DFT results

crystal, space group, system, functional, remark, isotropic ³⁵Cl hyperfine coupling a [MHz], axial ³⁵Cl hyperfine coupling b (A∥ = a + 2b) [MHz]
monoclinic ZrO2, P21/c, "Cl on O's site next to Mg on Zr's site, charge 0, spin 1/2, on the O site with 3 Zr at a mean 2.09 Å, about C1 symmetry, nucleus: Cl with 1 Mg at 2.34 Å, 3 Zr at 2.49 to 3.26 Å and 1 O at 2.50 Å, part of the defect, 2.5 Å from the atom with the most spin", HSE, this charge is never the stable one; the isotropic part lacks core polarization; in a test radical the isotropic part was over 25% off the all-electron value, 49.1, 20.4